Calculated properties

Sn₂NiLa [Cmcm], +1.6% biaxial strain in the (001) plane by PET-OMat-S (machine-learned potential) → E_strained − E_unstrained 4.560 meV per atom, average in-plane stress (σxx + σyy)/2 (tensile > 0) 1.879 GPa
Ag2CdSnS2Se2 [P1] by PET-MAD-S 1.6 (machine-learned potential) → ΔHf -0.36 eV per atom